| Compound | Method | Remark | Result |
|---|---|---|---|
| non-crystalline In0.82Zn0.18Ox | r2SCAN+rVV10 | a learned potential made the glass | density 6.707 g cm⁻³; tensile modulus 105 GPa; mean cationic coordination number ⟨CN⟩ 5.38; average bond distance 2.139 Å; formation energy -1.73 eV/atom |
| amorphous Sb27Ge12S49Se12 | r2SCAN+rVV10 | a learned potential made the glass | density 3.894 g cm⁻³; tensile modulus 18.3 GPa; ⟨CN⟩ 2.54; average bond distance 2.433 Å; formation energy -0.227 eV/atom |
| non-crystalline Ta0.66Ti0.34O2.33 | r2SCAN+rVV10 | a learned potential made the glass | density 6.622 g cm⁻³; tensile modulus 101 GPa; mean cationic coordination number ⟨CN⟩ 5.65; average bond distance 1.956 Å; formation energy -3.10 eV/atom |
| amorphous Co41Fe28B16Nb15 | DFT (r2SCAN) | a learned potential made the glass | density 8.142 g cm⁻³; ⟨CN⟩ 12.3; average bond distance 2.528 Å; formation energy -0.00361 eV/atom |
| non-crystalline Ge0.06Te0.45Se0.49 | r2SCAN+rVV10 | a learned potential made the glass | density 5.040 g cm⁻³; tensile modulus 16.7 GPa; ⟨CN⟩ 2.30; average bond distance 2.598 Å; formation energy 0.0561 eV/atom |
| amorphous Zr60Y40 oxide | r2SCAN+rVV10 | a learned potential made the glass | density 5.392 g cm⁻³; tensile modulus 128 GPa; mean cationic coordination number ⟨CN⟩ 6.50; average bond distance 2.203 Å; formation energy -3.75 eV/atom |
| non-crystalline In0.39Si0.26Sn0.26Zn0.09O1.72 | r2SCAN+rVV10 | a learned potential made the glass | density 5.538 g cm⁻³; tensile modulus 97.1 GPa; mean cationic coordination number ⟨CN⟩ 5.18; average bond distance 2.016 Å; formation energy -2.08 eV/atom |
| non-crystalline Ge0.4Se0.28S0.32 | r2SCAN+rVV10 | a learned potential made the glass | density 3.851 g cm⁻³; tensile modulus 24.6 GPa; ⟨CN⟩ 2.75; average bond distance 2.339 Å; formation energy -0.214 eV/atom |
| non-crystalline Ga0.41Sn0.26Zn0.2Al0.13O1.53 | r2SCAN+rVV10 | a learned potential made the glass | density 5.575 g cm⁻³; tensile modulus 129 GPa; mean cationic coordination number ⟨CN⟩ 4.93; average bond distance 1.960 Å; formation energy -2.02 eV/atom |
| amorphous Co44Fe43B13 | DFT (r2SCAN) | a learned potential made the glass | density 7.968 g cm⁻³; ⟨CN⟩ 12.4; average bond distance 2.484 Å; formation energy 0.0346 eV/atom |
| non-crystalline Zr0.8La0.2O1.9 | r2SCAN+rVV10 | a learned potential made the glass | density 5.649 g cm⁻³; tensile modulus 119 GPa; mean cationic coordination number ⟨CN⟩ 6.61; average bond distance 2.213 Å; formation energy -3.70 eV/atom |
| non-crystalline In0.69Ga0.23Ge0.08O1.54 | r2SCAN+rVV10 | a learned potential made the glass | density 6.405 g cm⁻³; tensile modulus 110 GPa; mean cationic coordination number ⟨CN⟩ 5.35; average bond distance 2.086 Å; formation energy -1.83 eV/atom |
| amorphous Fe67B25P8 | DFT (r2SCAN) | a learned potential made the glass | density 6.978 g cm⁻³; ⟨CN⟩ 11.7; average bond distance 2.429 Å; formation energy -0.0643 eV/atom |
| non-crystalline Ge0.38Si0.27Te0.35 | r2SCAN+rVV10 | a learned potential made the glass | density 4.698 g cm⁻³; tensile modulus 42.7 GPa; ⟨CN⟩ 3.29; average bond distance 2.518 Å; formation energy 0.108 eV/atom |
| amorphous Sn–Zr–Hf–In–O (19.5 at.% Sn, 7.4 at.% Zr, 4.7 at.% Hf, 2 at.% In and 66.3 at.% O) | r2SCAN+rVV10 | a learned potential made the glass | density 6.761 g cm⁻³; tensile modulus 146 GPa; mean cationic coordination number ⟨CN⟩ 6.09; average bond distance 2.093 Å; formation energy -2.46 eV/atom |
| a-Fe0.7Si0.07B0.05P0.18 | DFT (r2SCAN) | a learned potential made the glass | density 6.829 g cm⁻³; ⟨CN⟩ 11.7; average bond distance 2.516 Å; formation energy -0.121 eV/atom |
| non-crystalline Sr0.5Zr0.5O1.5 | r2SCAN+rVV10 | a learned potential made the glass | density 4.847 g cm⁻³; tensile modulus 83.2 GPa; mean cationic coordination number ⟨CN⟩ 6.13; average bond distance 2.344 Å; formation energy -3.46 eV/atom |
| amorphous Al63Si37 oxynitride with 32% N | r2SCAN+rVV10 | a learned potential made the glass | density 2.949 g cm⁻³; tensile modulus 157 GPa; mean cationic coordination number ⟨CN⟩ 4.21; average bond distance 1.778 Å; formation energy -2.44 eV/atom |
| non-crystalline Sn0.39Zn0.25Al0.24Zr0.12O1.63 | r2SCAN+rVV10 | a learned potential made the glass | density 5.563 g cm⁻³; tensile modulus 130 GPa; mean cationic coordination number ⟨CN⟩ 5.28; average bond distance 2.008 Å; formation energy -2.30 eV/atom |
| non-crystalline Mo0.78Ti0.17N0.05 | DFT (r2SCAN) | a learned potential made the glass | density 8.856 g cm⁻³; ⟨CN⟩ 12.6; average bond distance 2.862 Å; formation energy 0.133 eV/atom |
| amorphous Fe59Zr19Ni14Cr8 | DFT (r2SCAN) | a learned potential made the glass | density 7.491 g cm⁻³; ⟨CN⟩ 12.5; average bond distance 2.710 Å; formation energy 0.0472 eV/atom |
| non-crystalline Ge0.13As0.4Te0.08Se0.39 | r2SCAN+rVV10 | a learned potential made the glass | density 4.647 g cm⁻³; tensile modulus 18.9 GPa; ⟨CN⟩ 2.66; average bond distance 2.460 Å; formation energy -0.0378 eV/atom |
| non-crystalline silicon strontium oxynitride (Sr/(Si+Sr) = 0.11, N/(N+O) = 0.87) | r2SCAN+rVV10 | a learned potential made the glass | density 3.192 g cm⁻³; tensile modulus 195 GPa; mean cationic coordination number ⟨CN⟩ 4.37; average bond distance 1.914 Å; formation energy -1.34 eV/atom |
| non-crystalline La0.31Te0.69O1.84 | r2SCAN+rVV10 | a learned potential made the glass | density 5.627 g cm⁻³; tensile modulus 46.8 GPa; mean cationic coordination number ⟨CN⟩ 4.97; average bond distance 2.216 Å; formation energy -1.90 eV/atom |
| a-Fe0.58Ti0.2B0.22 | DFT (r2SCAN) | a learned potential made the glass | density 6.551 g cm⁻³; ⟨CN⟩ 12.0; average bond distance 2.521 Å; formation energy -0.0942 eV/atom |
| amorphous Hf79Zr21 oxynitride with 7% N | r2SCAN+rVV10 | a learned potential made the glass | density 8.699 g cm⁻³; tensile modulus 146 GPa; mean cationic coordination number ⟨CN⟩ 6.33; average bond distance 2.114 Å; formation energy -3.57 eV/atom |
| non-crystalline Zn0.35Si0.33B0.32O1.49 | r2SCAN+rVV10 | a learned potential made the glass | density 3.094 g cm⁻³; tensile modulus 52.1 GPa; mean cationic coordination number ⟨CN⟩ 3.74; average bond distance 1.692 Å; formation energy -2.41 eV/atom |
| a-Co0.82P0.18 | DFT (r2SCAN) | a learned potential made the glass | density 8.227 g cm⁻³; ⟨CN⟩ 12.2; average bond distance 2.485 Å; formation energy -0.0790 eV/atom |
| non-crystalline Bi0.53Nb0.38Ti0.09O1.93 | r2SCAN+rVV10 | a learned potential made the glass | density 6.799 g cm⁻³; tensile modulus 59.9 GPa; mean cationic coordination number ⟨CN⟩ 5.62; average bond distance 2.156 Å; formation energy -2.23 eV/atom |
| non-crystalline Ta0.53La0.21Si0.18Ti0.08O2.16 | r2SCAN+rVV10 | a learned potential made the glass | density 6.287 g cm⁻³; tensile modulus 77.3 GPa; mean cationic coordination number ⟨CN⟩ 5.74; average bond distance 2.085 Å; formation energy -3.21 eV/atom |
| non-crystalline Hf0.54Zr0.4Al0.06O1.97 | r2SCAN+rVV10 | a learned potential made the glass | density 7.658 g cm⁻³; tensile modulus 157 GPa; mean cationic coordination number ⟨CN⟩ 6.41; average bond distance 2.101 Å; formation energy -3.68 eV/atom |
| a-Fe0.5Co0.13Zr0.12B0.25 | DFT (r2SCAN) | a learned potential made the glass | density 7.246 g cm⁻³; ⟨CN⟩ 11.8; average bond distance 2.513 Å; formation energy -0.0823 eV/atom |